We ran RPBE//rev-vdW-DF2 on the reaction cyclo[C(CH2CH3)(O)CHCHCHCHCH]* → cyclo[C(CH2CH3)(O)CHCCHCHCH]* + H* on Ru(0001) and found that its activation barrier relative to the adsorbed reactant is 0.91 eV. We ran r2SCAN+rVV10//rev-vdW-DF2 on SiOC(CH₃)(CHC(CH₃)(O))* → acac* + Si* on the Mo(111) surface (acac: acetylacetonate) (remark: the same calculation in rev-vdW-DF2 missed its lab check; the barrier may be too low, as DFT didn't follow the whole path) and found that its activation barrier relative to the adsorbed reactant is 0.53 eV.